Relaxed structures from a DFT study of interstitial O near the interface of amorphous Al2O3 on amorphous In3GaZn2O8

They can include metastable forms and reference structures, such as a clean host or a free molecule. Learned potentials proposed many of the starting structures, and made any amorphous part.

A periodic cell (Al104Ga20In60O317Zn40, charge +1, net moment 1 μB), relaxed in HSE06:
541
Lattice="11 11 0 -11 11 0 0 0 26.1985" pbc="T T T"
O -0.927 4.817 0.233
O 7.602 9.525 0.203
O 0.36 10.125 0.202
O 0.355 21.081 0.181
In -2.688 3.584 0.282
O -3.455 9.458 0.255
In -2.784 14.489 0.467
O -5.435 7.214 0.643
In 2.614 14.762 0.64
O 5.574 7.367 0.69
Zn -7.406 11.278 0.74
In 2.932 3.63 0.803
Zn -4.091 11.187 0.821
Zn 3.593 11.349 0.758
Zn 6.995 11.253 0.817
Ga -5.216 5.329 1.054
In 3.472 7.529 1.092
In -1.608 9.107 1.076
O -4.932 14.008 1.091
O 5.972 14.215 1.066
O -1.69 16.099 1.101
Ga -5.146 16.541 1.074
In 3.493 18.466 1.105
O 1.334 18.728 1.137
In -1.58 20.116 1.064
O 1.318 7.808 1.164
O 3.901 16.238 1.41
In 0.135 17.02 1.412
Zn 0.086 2.577 1.516
O 4.034 5.25 1.451
In 0.119 6.123 1.458
Zn 0.075 13.443 1.618
O -1.804 2.482 1.724
O -1.79 13.21 1.747
O -7.722 9.661 1.761
O 3.288 9.714 1.766
Zn -9.663 9.696 1.93
Zn 1.354 9.786 1.95
O 3.317 13.044 1.912
O -7.603 12.942 1.981
O 1.197 4.126 2.121
O -1.486 7.335 2.302
O 1.099 14.981 2.273
O 5.902 11.148 2.422
O -1.502 18.523 2.401
O 0.864 0.904 2.522
O 8.889 10.574 2.529
O -5.115 11.064 2.493
O -2.117 10.421 2.621
O 0.888 11.798 2.593
O -4.389 5.663 2.739
In 5.402 13.151 2.728
In -5.538 13.09 2.797
O -4.398 16.723 2.791
Zn -2.452 16.73 2.777
Zn -2.54 5.849 3.115
O 3.938 7.299 3.136
O -7.041 7.254 3.173
Ga 10.37 11.146 3.446
Zn 4.092 16.141 3.408
Zn 4.264 5.207 3.455
Ga -0.653 11.088 3.5
Ga -8.642 12.499 3.498
Ga 2.383 12.559 3.487
Zn -2.111 2.708 3.573
O 0.622 6.527 3.612
In -6.725 9.447 3.598
O 0.247 9.421 3.631
In 4.291 9.463 3.586
Zn -2.074 13.687 3.58
O 0.602 17.513 3.607
O 0.286 20.499 3.623
O 7.181 12.972 3.949
O -1.458 4.488 4.008
O -3.776 12.92 4.001
Ga -0.752 7.756 4.096
O 4.788 14.514 4.136
O -1.517 15.469 4.067
Ga -0.756 18.761 4.11
O 6.163 8.96 4.217
In -3.727 10.667 4.217
In 7.283 10.727 4.163
O -6.17 14.502 4.151
In 0.751 4.456 4.256
Zn 2.381 7.106 4.306
O -4.879 8.919 4.283
O -7.533 11.297 4.349
O 3.541 11.353 4.298
In 0.681 15.441 4.311
Zn 2.345 18.097 4.318
O -0.949 1.477 4.621
In -4.651 6.895 4.62
In 6.503 6.947 4.63
O -0.936 12.436 4.655
O 2.746 5.264 4.813
O -2.445 7.137 4.84
O 2.692 16.258 4.844
O 1.787 2.611 4.852
O 1.787 13.589 4.895
O -2.405 18.15 4.997
O -8.05 8.69 5.248
O 2.952 8.714 5.236
Zn 1.191 9.485 5.398
Zn 1.215 20.527 5.39
O -2.19 10.147 5.649
O 8.814 10.17 5.609
In -4.671 13.891 5.635
In 6.301 13.894 5.606
O -4.075 5.018 5.677
O -4.093 16.01 5.701
O -0.167 8.088 5.888
O -0.128 19.124 5.884
O -4.662 11.489 6.021
O 6.356 11.524 5.998
In -1.96 4.852 6.109
Zn -6.673 11.516 6.077
Zn 4.338 11.534 6.052
In -1.992 15.942 6.1
O 0.196 4.866 6.243
In 3.105 3.927 6.275
O -5.886 6.876 6.293
O 5.167 6.93 6.251
In 3.07 14.925 6.302
O 0.174 15.871 6.298
Zn 1.151 1.631 6.511
In -1.824 12.023 6.53
In 9.185 12.026 6.502
Zn 1.156 12.601 6.526
O -6.488 13.415 6.599
O 4.505 13.431 6.599
O -2.892 2.934 6.743
O -2.881 13.931 6.773
In -2.084 19.406 6.846
In -2.095 8.383 6.861
O -9.892 10.694 6.881
O 1.115 10.662 6.875
Zn 0.402 6.576 7.05
In -7.111 8.248 7.143
In 3.909 8.26 7.118
Zn 0.396 17.596 7.067
Zn -5.117 5.441 7.326
Zn -5.125 16.476 7.313
O -0.42 2.161 7.433
O -0.407 13.1 7.476
O -1.651 6.364 7.595
O -6.682 10.277 7.617
O 4.332 10.289 7.592
O -1.627 17.404 7.645
O 2.133 2.81 7.764
O 1.803 7.757 7.85
O 2.126 13.795 7.79
O -3.832 8.697 7.948
O 7.187 8.728 7.947
O 1.793 18.776 7.872
In -4.541 10.735 8.012
In 6.461 10.749 7.991
O 4.171 4.719 8.074
O 4.167 15.705 8.1
Ga 0.933 9.458 8.224
Ga 0.933 20.483 8.229
O -2.622 11.536 8.438
O 8.385 11.557 8.41
O -0.811 9.065 8.75
In -6.983 13.516 8.701
In 4.018 13.508 8.707
O -0.813 20.12 8.781
O -4.172 4.799 8.921
O -5.036 12.704 8.933
O 5.966 12.701 8.927
In -3.224 13.774 8.869
In 7.783 13.76 8.859
O -4.177 15.822 8.921
In 0.364 2.99 9.126
In 0.359 13.99 9.139
Zn -2.364 5.579 9.246
O -6.618 8.011 9.23
O 4.392 8.011 9.203
Zn -2.358 16.587 9.26
O -1.57 3.827 9.718
O -1.575 14.831 9.74
Zn 2.252 7.505 9.812
In 6.562 8.13 9.848
O -9.16 9.635 9.835
O 1.837 9.621 9.829
Zn 2.248 18.518 9.832
In -4.448 8.121 9.861
In -7.019 10.081 9.865
In 3.983 10.07 9.852
In 4.795 5.219 10.042
O -7.69 12.04 9.984
O 3.309 12.02 9.972
In 4.778 16.21 10.063
O -4.901 10.151 10.16
O 6.099 10.156 10.157
In 9.251 11.089 10.227
O -0.095 1.255 10.272
Ga -0.867 8.047 10.334
In -1.763 11.113 10.265
O -0.099 12.261 10.309
Ga -0.866 19.058 10.344
O 1.789 3.771 10.394
O -2.511 7.18 10.394
O 1.777 14.781 10.411
O -2.511 18.195 10.406
O 0.504 6.904 10.627
O 0.503 17.917 10.645
Zn -9.442 11.427 10.667
Zn 1.56 11.424 10.66
O -6.41 14.269 10.703
O 4.584 14.254 10.713
Zn 5.937 12.634 10.93
Zn -5.071 12.661 10.938
O -3.051 12.702 10.918
O 7.96 12.68 10.898
O 3.187 6.322 11.041
O -5.017 6.503 11.137
O 5.988 6.515 11.126
O 3.18 17.327 11.061
O -1.181 9.506 11.513
O -1.178 20.514 11.526
Ga -8.039 13.826 11.572
Ga 2.953 13.835 11.582
In -1.825 2.984 11.91
In 1.389 5.336 11.852
In -1.826 14.004 11.925
In 1.381 16.344 11.871
O -7.288 9.539 12.018
O 3.72 9.523 12.009
Zn -3.167 6.417 12.155
Zn -3.172 17.437 12.164
In -6.537 7.485 12.297
In 4.467 7.472 12.292
O -8.91 12.358 12.299
O 2.092 12.36 12.297
O -0.178 3.993 12.433
O -0.184 15.009 12.465
O -3.076 4.557 12.628
O -3.071 15.578 12.649
O -4.797 8.55 12.725
O 6.207 8.533 12.739
O -5.667 12.227 12.7
O 5.347 12.209 12.696
O 2.891 4.151 12.843
Zn -5.505 10.337 12.821
Zn 5.504 10.322 12.82
O 2.887 15.157 12.852
O -0.984 1.405 13.295
Ga -1.099 8.97 13.305
O -0.985 12.407 13.298
Ga -1.097 19.976 13.317
O -2.332 7.594 13.501
O -2.323 18.596 13.518
Ga 0.835 1.457 13.597
In 2.45 9.431 13.649
Ga 0.837 12.455 13.598
O 0.602 8.387 13.738
In -8.551 9.451 13.666
O 0.606 19.397 13.749
O 0.851 5.687 13.992
O 3.39 7.511 14.003
O 0.862 16.688 14.022
O 3.392 18.536 14.012
Al -0.062 4.228 14.159
Ga -5.105 13.042 14.221
Ga 5.901 13.03 14.214
Al -0.054 15.229 14.193
Al -3.497 4.215 14.306
O -5.337 14.884 14.271
O 5.668 14.873 14.262
Al -3.505 15.223 14.319
Zn 3.828 4.473 14.394
O 7.709 13.414 14.45
Zn 3.838 15.467 14.395
O 1.348 10.956 14.542
O -3.295 13.422 14.453
In -3.893 8.518 14.6
In 7.107 8.508 14.612
O -9.65 10.975 14.564
O 0.93 2.897 14.734
O -4.657 10.468 14.688
O 6.351 10.459 14.693
O 0.929 13.884 14.748
O -1.594 9.942 14.821
O 9.411 9.945 14.835
O -1.57 4.494 15.048
Al 0.722 7.093 14.95
Al 0.728 18.105 14.964
O -1.559 15.487 15.098
In -1.858 12.09 15.213
In 9.141 12.086 15.213
O -3.735 5.692 15.379
O -3.732 16.697 15.391
O -7.952 9.39 15.73
O 3.047 9.37 15.713
O 4.032 5.767 15.922
O -0.82 7.259 15.86
Al -7.377 7.639 15.859
Al 3.617 7.621 15.853
O -5.393 7.684 15.948
O -5.756 12.579 15.942
O 5.252 12.571 15.936
O 4.035 16.775 15.913
O -0.811 18.269 15.875
Al -2.044 5.965 15.968
O 5.605 7.674 15.957
Al -2.044 16.984 15.987
O 1.898 6.87 16.211
Al 1.812 10.525 16.247
O 1.908 17.889 16.222
O 3 3.531 16.287
Al -1.253 8.969 16.301
Al -9.187 10.543 16.271
Al -4.856 11.073 16.306
Al 6.149 11.065 16.31
O 3.004 14.533 16.281
Al -1.249 19.976 16.318
Al -5.25 5.86 16.407
Al 5.746 5.854 16.416
Al 1.21 2.653 16.495
Al 1.214 13.649 16.516
O -2.941 8.488 16.62
O 8.064 8.47 16.63
O -0.624 2.076 16.676
Al 2.357 5.192 16.713
O -0.626 13.077 16.688
Al 2.365 16.2 16.696
O -3.175 11.423 16.789
O 7.831 11.41 16.797
O 0.277 9.722 16.917
O 2.039 12.14 16.863
O -8.963 12.16 16.893
O 0.276 20.741 16.937
O 0.635 4.319 17.041
Al -6.47 13.875 16.967
Al 4.532 13.871 16.951
O 0.638 15.336 17.022
O -5.281 15.187 17.244
O 5.719 15.186 17.234
Al -1.225 3.588 17.4
O 5.489 9.845 17.4
O -5.516 9.858 17.399
Al -1.236 14.609 17.37
Al -4.483 8.285 17.488
Al 6.521 8.271 17.498
O -2.114 5.172 17.554
O -2.119 16.193 17.572
O -2.967 13.916 17.823
O 8.035 13.901 17.829
O 3.83 7.749 17.862
O -7.167 7.768 17.86
O -4.394 6.418 17.965
O -4.401 17.412 17.982
Al -3.749 4.468 18.114
Al -3.751 15.479 18.131
O -8.424 10.284 18.222
O 2.579 10.262 18.198
Al -6.935 9.421 18.337
Al 4.067 9.403 18.33
Al 7.912 12.247 18.347
Al -3.092 12.26 18.338
O 4.177 13.027 18.435
O 2.526 16.32 18.448
O 2.525 5.309 18.465
O -6.81 13.05 18.467
Al 0.824 9.632 18.651
Al 2.513 12.135 18.69
Al -8.473 12.16 18.722
Al 0.818 20.649 18.673
O 1.415 2.596 18.832
O 1.416 13.598 18.766
Al 2.676 17.985 18.935
Al 2.688 6.97 18.957
Al 1.088 4.386 19.11
Al 1.077 15.396 19.069
O -0.813 3.515 19.196
O 1.311 8.016 19.152
O -4.215 8.563 19.24
O 6.455 11.635 19.157
O -4.542 11.65 19.16
O -0.802 14.526 19.171
O 1.305 19.031 19.158
O 6.79 8.551 19.251
O -0.856 9.121 19.261
O -1.676 11.918 19.347
O -0.865 20.126 19.272
O 9.322 11.917 19.37
O 0.024 16.789 19.444
O 0.024 5.775 19.458
O 0.785 11.234 19.523
Al -0.122 12.883 19.513
Al -0.12 1.88 19.565
O -10.227 11.232 19.573
Al -3.816 6.838 19.687
Al -3.811 17.825 19.708
O -3.538 4.77 19.87
Al -1.595 5.08 19.927
Al -0.352 7.467 19.902
Al 5.037 12.567 19.938
O -3.524 15.776 19.888
Al -1.585 16.075 19.935
Al -0.358 18.472 19.907
O -2.101 6.845 20.006
Al -5.938 12.589 19.978
O -2.097 17.844 20.031
O -6.503 9.401 20.131
O 4.499 9.383 20.124
Al -1.53 10.39 20.24
Al -4.647 10.03 20.271
Al 6.356 10.015 20.273
Al 9.471 10.389 20.264
O -7.68 11.933 20.416
O 3.31 11.906 20.39
O 3.399 17.818 20.532
O 3.414 6.792 20.551
O 1.807 4.337 20.942
O -5.1 6.431 20.868
O 5.917 6.421 20.905
O 5.835 13.87 20.946
O 1.807 15.343 20.893
O -3.045 10.247 21.032
O 7.951 10.236 21.048
O -5.099 13.866 20.997
O 0.451 12.931 21.244
O 0.433 1.928 21.304
Al -6.204 7.814 21.267
Al 4.8 7.801 21.28
Al 6.072 15.676 21.303
Al 0.964 11.218 21.417
O -5.462 11.397 21.37
O 5.526 11.388 21.355
Al -4.88 15.668 21.361
O 2.065 9.832 21.536
Al -7.228 10.537 21.469
Al 3.766 10.508 21.454
Al -10.05 11.213 21.467
O -1.251 4.685 21.623
O 0.137 7.455 21.609
O -8.927 9.842 21.559
O -1.199 15.68 21.624
Al 2.908 16.533 21.623
O 0.133 18.456 21.619
Al 2.924 5.52 21.666
O 10.403 10.433 21.736
O -0.589 10.459 21.704
O -4.853 8.827 21.936
O 6.136 8.834 21.945
Al 1.323 3.138 22.15
Al 1.352 14.128 22.083
Al 6.431 12.693 22.246
O 4.33 15.623 22.2
O 4.353 4.614 22.258
Al -4.477 12.674 22.307
Al 1.672 8.166 22.386
Al 1.686 19.168 22.385
Al 0.067 5.779 22.522
O 8.108 13.2 22.547
Al 0.08 16.78 22.504
O -7.389 8.236 22.593
O 3.607 8.258 22.589
Al -3.455 9.601 22.617
Al 7.537 9.592 22.631
O -2.83 13.331 22.693
Al -2.3 3.933 22.811
O -3.873 4.819 22.819
O 1.857 6.323 22.812
O 1.853 17.314 22.799
O -3.86 15.879 22.903
O 2.752 13.466 23.009
Al -2.194 15.161 22.997
O -8.268 13.476 23.067
O 0.507 4.077 23.344
O -7.069 10.937 23.291
O 3.956 10.94 23.263
O 0.591 15.059 23.327
O -2.018 8.974 23.433
Al -0.546 10.063 23.399
O 1.014 11.449 23.403
O -2.039 19.912 23.436
Al -0.567 21.008 23.424
O -4.019 11.077 23.509
O 7.007 11.094 23.549
O -9.998 11.426 23.453
Al -6.833 14.4 23.539
Al 4.141 14.445 23.509
O -5.412 13.348 23.686
O 5.57 13.391 23.677
O -1.102 6.001 23.815
O -1.22 16.902 23.76
O 0.718 8.842 23.851
Al -8.378 11.902 23.901
Al 2.639 11.897 23.851
O 0.724 19.809 23.852
Al -4.396 5.795 24.23
O -5.989 6.383 24.162
O 4.952 6.442 24.243
Al -6.88 7.845 24.213
Al 4.111 7.933 24.226
Al 8.462 12.464 24.191
Al -5.611 10.752 24.282
Al 5.385 10.811 24.305
Al -2.39 12.599 24.26
Al -4.474 16.802 24.309
O -1.817 3.289 24.428
Al -1.735 7.474 24.388
Al -1.777 18.41 24.397
O 9.782 11.315 24.532
O -1.153 11.37 24.544
O -1.678 14.393 24.624
O -3.447 7.206 24.766
O -5.652 9.065 24.777
O 5.377 9.122 24.761
O -3.477 18.192 24.819
Al -0.185 3.951 24.982
Al 0.06 14.865 24.974
Al 0.47 0.661 25.333
Al 0.531 11.638 25.344
O -6.865 14.333 25.328
O 4.039 14.411 25.292
O 2.815 8.218 25.373
O 2.799 19.031 25.351
O 2.346 11.676 25.53
O 1.582 4.602 25.586
Al 0.996 8.487 25.617
O -8.693 11.742 25.59
O -3.516 12.752 25.615
O 7.441 12.785 25.643
Al -5.292 13.41 25.585
Al 5.647 13.488 25.591
Al 0.998 19.41 25.607
O -4.205 4.815 25.693
O 0.278 2.367 25.782
O 1.752 5.88 25.761
O -0.771 7.867 25.81
Al -4.481 8.22 25.795
Al 6.541 8.301 25.793
O -5.81 11.645 25.815
O 5.161 11.728 25.809
O -4.299 15.807 25.762
O -0.76 18.779 25.785
O 0.433 13.347 25.861
O 1.043 15.944 25.97
